| Formula | System | Method | Remark | E<sub>seg</sub> relative to a substitutional site in bulk Si (negative if bound) [eV] |
|---|---|---|---|---|
| As substituting for Si at the Σ13 (510)[001] symmetric tilt grain boundary in diamond-cubic Si | substituting for Si 1.7 Å from the boundary plane, charge 0, one solute atom per 1.51 nm² | r2SCAN | not checked against measurements; a carrier is delocalized, so it depends on the cell's size | -0.15 |